Simulation summary

crystal	symmetry	theory	result	expt.
PbSi5N8	I-4	PBE+D3(BJ)	directional harmonic mean hole mass ⟨1/mh*⟩⁻¹ 1.300 m_e	-
NiPtFeW	P4mm	PET-OMat-S (machine-learned potential)	isotropic shear modulus μ (Hill approximation) 97.68 GPa; isotropic Young's modulus in the Voigt–Reuss–Hill (VRH) scheme 255.2 GPa; elastic stiffness c11 399.9 GPa; elastic stiffness c12 91.18 GPa; elastic stiffness c13 175.9 GPa; elastic stiffness c33 294.3 GPa	-
iron	Fm-3m	MACE-MPA-0 (machine-learned potential)	isotropic shear modulus μ (Hill approximation) 75.61 GPa; isotropic Young's modulus in the Voigt–Reuss–Hill (VRH) scheme 162.4 GPa; elastic stiffness c11 113.8 GPa; elastic stiffness c12 38.33 GPa; elastic stiffness c44 120.0 GPa; Poisson's ratio νH in the Hill approximation 0.074	Fe (Im-3m): shear modulus = 80 GPa (99.9+% purity), Young's modulus = 197 GPa (298 K); Fe (α, Im-3m): Poisson's ratio = 0.29 (298 K)
ordered Ta0.25Nb0.75N	C2/m	PBEsol	average volume per atom 10.5 A^3/atom	-